Calculated properties

crystal	symmetry	case	measured	functional	remark	result
Cd2Hg2ZnTe5	R3m	-	-	LDA	doubtful: it includes the strain energy of another functional's geometry	energy of formation -0.25 eV per atom
Ga3PAs2	P3m1, trigonal	Se atom occupying a P lattice site (Se_P) (site 1 of 2), 1 in every 6 substituted	-	PBEsol	-	lattice constant a 3.990 Å; lattice constant c 19.32 Å; mean distance from the doped site to its 4 nearest neighbours 2.563 Å; change in volume per atom 1.903 %
Zn2SeTe	P3m1	(11-20) surface, 8.4 Å film	bulk ZnSe0.5Te0.5 (alloy, F-43m): band gap = 2.3 eV	PBE+D3(BJ)	-	theoretical band gap 1.85 eV
β-tin elemental silicon	I41/amd, tetragonal	neutral interstitial O atom (O_i), 32-atom host supercell, chemical potentials taken from the elemental phases	-	PBE	doubtful: it includes the strain energy of another functional's geometry	defect formation energy -1.64 eV
Al5P2As3	Cm, monoclinic	-	-	PBEsol	-	volume 21.9 Å³ per atom
molybdenum silicide (MoSi)	P213, cubic	(001)-oriented surface, 9.7 Å thick film	-	r²SCAN	-	density of states within about 0.2 eV of the Fermi level 0.666 states/eV per atom
tantalum niobium nitride (TaNbN2)	C2, monoclinic	-	-	PBEsol	-	density 11.76 g/cm³; mean distance to the nearest neighbour 2.200 Å; lattice constant a 4.084 Å; lattice constant b 10.22 Å; lattice constant c 6.457 Å; β of the conventional cell 108.4 °
platinum(IV) selenide	-	neutral Pt vacancy (V_Pt) in a sheet, 36-atom supercell, Se-rich conditions	-	PET-OMAD-S (machine-learned potential)	-	defect formation energy 2.28 eV